First-principles data

When Si₂TiW [Pmn2₁, no. 31] ((010)-plane biaxial strain: -3.6%) is calculated with r2SCAN, the volume is 13.9 Å³ per atom.
When HfS₄Se [P2/m, no. 10] is calculated with rev-vdW-DF2, the calculated energy band gap is 0.96 eV.
We ran HSE12 on AlAsInSb [P4/mmm, no. 123] (lattice fixed to that of InGaAsSb) and found that its mean density of states in a window of roughly ±0.2 eV centred on EF is 0.453 states/eV per atom and its avg. Fermi velocity vF is 8.718 10⁵ m/s.
We ran r2SCAN on HfV₅ [Cmmm, no. 65] and found that its volume is 14.7 Å³ per atom.
We ran SevenNet-l3i5 (machine-learned potential) on Ga₇Ti [Fm3̄m, no. 225] (lattice fixed to that of TiAl₇) and found that its longitudinal sound speed in the polycrystalline material is 4.032 km s⁻¹, its S-wave velocity of the polycrystalline material is 1.328 km s⁻¹ and its Debye temperature from elastic constants is 178.0 K.
When zirconium germanate (ZrGeO₄) [P4/nbm, no. 125] ((001)-plane biaxial strain: +1%) is calculated with PBEsol, the calculated lowest direct bandgap is 3.551 eV.
We ran HSEsol on MnGe2 [C2/m] and found that its calculated energy band gap is 0.00 eV.
We ran WC on Na₂Se₄SnZn [I4̄2m, no. 121] and found that its calculated lowest direct bandgap is 1.476 eV.
We ran HSE06 on As₂La₄NbTe [P2/m, no. 10] (remark: doubtful: the run may have ended in a false, metastable or unconverged electronic or spin state) and found that its mean density of states in a window of roughly ±0.2 eV centred on EF is 0.507 states/eV per atom, its Voigt–Reuss–Hill shear modulus is 25.19 GPa and its aggregate Young's modulus Y (VRH) is 65.91 GPa.
When OPRuY [P4/nmm, no. 129] ((001)-plane biaxial strain: -1%) is calculated with LDA+SOC, the mean density of states in a window of roughly ±0.2 eV centred on EF is 0.297 states/eV per atom.
We ran LDA on MgFe2B2 [I4/mmm] and found that its volume is 9.5 Å³ per atom.
When α-silver antimony sulfide [C2/c, no. 15] (starting from the C2 structure) is calculated with PBEsol, the ΔHf is -0.21 eV atom⁻¹. In the lab, AgSbS2 (phase not stated) shows a formation enthalpy of -103 kJ/mol (298 K, EMF).
When Bi₃Mn₂O₉Ru [C2/m, no. 12] is calculated with r2SCAN, the magnetic moment is 0.63 μB/atom.
When Co₂IrRhZr₄ [Amm2, no. 38] is calculated with HSE06, the calculated energy band gap is 0.00 eV.
We ran optB88-vdW on GeNi₂Si [Pmc2₁, no. 26] (uniaxial strain ε = +1.6% along [100]) (remark: doubtful: the k-mesh, or the interpolation on it, may be too coarse) and found that its mean density of states in a window of roughly ±0.2 eV centred on EF is 0.283 states/eV per atom.
When Br₄GeLi₂ [I4/mmm, no. 139] is calculated with PBEsol, the lowest optical-branch frequency at the BZ center (negative for an imaginary mode) is -167.1 cm-1.